Simulation summary

compound  space group  system  method  remark  result  measured
ferroelectric orthorhombic HfO2  -  Mg–vacancy defect pair (MgHf–VO)  r²SCAN  the host may rearrange around Mg_Hf–v_O(+2)  (+2/0) thermodynamic transition level above the valence band edge 0.26 eV  -
Bi2In4S9  No. 165  S interstitial (S_i)  r2SCAN with HSE06 band edges  further charges may be stable  (+4/+2) thermodynamic transition level above the valence band edge 0.18 eV; (+4/+2) thermodynamic transition level below the conduction band edge 1.77 eV; (+2/0) thermodynamic transition level above the valence band edge 0.65 eV; (+2/0) thermodynamic transition level below the conduction band edge 1.30 eV; (0/−2) thermodynamic transition level above the valence band edge 1.67 eV; (0/−2) thermodynamic transition level below the conduction band edge 0.28 eV  -
Al5As3S3  No. 25  Mn dopant on an Al site (MnAl), site multiplicity 2, Wyckoff letter h, frac. coords 0.5 0.18 0.5  r2SCAN with HSE06 band edges  -  (+1/0) thermodynamic transition level above the valence band edge 0.03 eV; (+1/0) thermodynamic transition level below the conduction band edge 2.27 eV; (0/−1) thermodynamic transition level above the valence band edge 0.79 eV; (0/−1) thermodynamic transition level below the conduction band edge 1.51 eV  -
β-Si3N4  -  Zn dopant on a Si site (ZnSi)  DD-RSH-CAM  further charges may be stable  (0/−1) thermodynamic transition level above the valence band edge 1.48 eV; (0/−1) thermodynamic transition level below the conduction band edge 5.43 eV; (−1/−2) thermodynamic transition level above the valence band edge 2.35 eV; (−1/−2) thermodynamic transition level below the conduction band edge 4.57 eV  -
4H-Ge  -  Sb substitutional (SbGe), Wyckoff 4f, x = 1/3, y = 2/3, z = 0.16  r2SCAN with HSE06 band edges  -  (+1/0) thermodynamic transition level above the valence band edge 0.56 eV; (+1/0) thermodynamic transition level below the conduction band edge 0.01 eV  Ge (diamond, Fd-3m): defect level below the conduction band 0.0096 eV (for Sb, donor), defect level below the conduction band 0.01 eV (for Sb, shallow donor)
tri-α-PbO2-type ZnTa2O6  -  Ta interstitial (Ta_i)  DD-RSH-CAM  further charges may be stable  (0/−1) thermodynamic transition level above the valence band edge 5.14 eV; (0/−1) thermodynamic transition level below the conduction band edge 0.61 eV  -
CuAu-ordered Ga2AsP  No. 115  P interstitial (P_i)  r2SCAN with HSE06 band edges  -  (0/−1) thermodynamic transition level above the valence band edge 1.00 eV; (0/−1) thermodynamic transition level below the conduction band edge 0.89 eV  -
HfZrO4  No. 4  Al dopant on a Zr site (AlZr)  DD-RSH-CAM  -  (+1/−1) thermodynamic transition level above the valence band edge 2.06 eV; (+1/−1) thermodynamic transition level below the conduction band edge 4.68 eV  -
AgMg2GaS4  No. 121  Al dopant on a Mg site (AlMg)  DD-RSH-CAM  further charges may be stable  (+1/0) thermodynamic transition level above the valence band edge 4.05 eV; (+1/0) thermodynamic transition level below the conduction band edge 0.06 eV  -
RbMgAsI6  P312  I vacancy  DD-RSH-CAM  -  (+1/0) thermodynamic transition level above the valence band edge 2.14 eV; (+1/0) thermodynamic transition level below the conduction band edge 1.88 eV; (0/−1) thermodynamic transition level above the valence band edge 2.74 eV; (0/−1) thermodynamic transition level below the conduction band edge 1.28 eV  -
Cd8Te7Se  No. 216  antisite Te on the Cd sublattice (TeCd), 16e site (0.62, 0.62, 0.62)  HSE06  further charges may be stable  (+2/+1) thermodynamic transition level above the valence band edge 0.17 eV; (+2/+1) thermodynamic transition level below the conduction band edge 1.23 eV; (+1/0) thermodynamic transition level above the valence band edge 0.26 eV; (+1/0) thermodynamic transition level below the conduction band edge 1.15 eV  -
spinel Y2MgSe4  -  Se monovacancy (VSe)  r2SCAN+rVV10 with HSE06 band edges  further charges may be stable  (+2/+1) thermodynamic transition level above the valence band edge 1.78 eV; (+2/+1) thermodynamic transition level below the conduction band edge 0.39 eV; (+1/0) thermodynamic transition level above the valence band edge 2.07 eV; (+1/0) thermodynamic transition level below the conduction band edge 0.10 eV  -
cubic BAs  No. 216  H at an interstitial site (H_i)  HSE06  -  (+1/0) thermodynamic transition level above the valence band edge 0.63 eV; (+1/0) thermodynamic transition level below the conduction band edge 1.19 eV; (0/−1) thermodynamic transition level above the valence band edge 0.97 eV; (0/−1) thermodynamic transition level below the conduction band edge 0.85 eV  -
KZn2(BO3)Cl2  No. 155  Cl monovacancy (VCl)  DD-RSH-CAM  -  (+1/0) thermodynamic transition level above the valence band edge 6.30 eV; (+1/0) thermodynamic transition level below the conduction band edge 2.38 eV; (0/−1) thermodynamic transition level above the valence band edge 7.11 eV; (0/−1) thermodynamic transition level below the conduction band edge 1.57 eV  -
low-pressure Mg3BN3  -  N monovacancy (VN), 2c site (1/3, 2/3, 0.25)  r2SCAN with HSE06 band edges  further charges may be stable  (+2/+1) thermodynamic transition level above the valence band edge 0.35 eV; (+2/+1) thermodynamic transition level below the conduction band edge 2.18 eV; (+1/0) thermodynamic transition level below the conduction band edge 0.07 eV  -
Mg2GeO4  Fd-3m  Ge on Mg's site  DD-RSH-CAM  further charges may be stable  (+2/0) thermodynamic transition level above the valence band edge 5.42 eV; (+2/0) thermodynamic transition level below the conduction band edge 1.80 eV  -